{"formula": "orthorhombic Ta₃CoB₄ (tantalum cobalt boride)", "sg": "Immm, no. 71", "xc": "GGA-PBE", "density [g/cm³]": 11.94, "cohesive energy [eV/atom]": 7.35, "states at Fermi level [per eV per atom]": 0.21}
{"formula": "rhombohedral Ir₆PtB₃ (iridium platinum boride)", "sg": "R3m, no. 160", "xc": "GGA-PBEsol", "density [g/cm³]": 19.09, "states at Fermi level [per eV per atom]": 0.68}
{"formula": "tetragonal SrMnN (strontium manganese nitride)", "sg": "P4/nmm, no. 129", "xc": "r²SCAN", "density [g/cm³]": 4.67, "energy above competing phases [meV/atom]": 191, "cohesive energy [eV/atom]": 3.77, "states at Fermi level [per eV per atom]": 0.11}
{"formula": "tetragonal thorium digermanide", "sg": "I4₁/amd, no. 141", "xc": "r²SCAN", "density [g/cm³]": 9.11, "energy above competing phases [meV/atom]": 121, "cohesive energy [eV/atom]": 5.12, "states at Fermi level [per eV per atom]": 0.49, "experimental value": "ThGe2 (ZrSi2 type, Cmcm): density = 8.66 g/cm³ (X-ray)"}
{"formula": "tetragonal CsNaBe₂F₆ (cesium sodium beryllium fluoride)", "sg": "I4/mmm, no. 139", "xc": "r²SCAN", "density [g/cm³]": 3.06, "cohesive energy [eV/atom]": 4.80}
{"formula": "tetragonal BaMnCuP₂ (barium manganese copper phosphide)", "sg": "P4₂/mmc, no. 131", "xc": "r²SCAN", "density [g/cm³]": 5.19, "energy above competing phases [meV/atom]": 9, "cohesive energy [eV/atom]": 4.03, "states at Fermi level [per eV per atom]": 0.26}
{"formula": "orthorhombic intermetallic PtSn₄", "sg": "Ccce, no. 68", "xc": "GGA-PBE", "density [g/cm³]": 8.98, "energy above competing phases [meV/atom]": -8, "cohesive energy [eV/atom]": 3.92, "states at Fermi level [per eV per atom]": 0.31}
{"formula": "orthorhombic Na₃(BF₄)I₂", "sg": "Cmc2₁, no. 36", "xc": "GGA-PBE", "density [g/cm³]": 2.18, "energy above competing phases [meV/atom]": 36, "cohesive energy [eV/atom]": 3.92}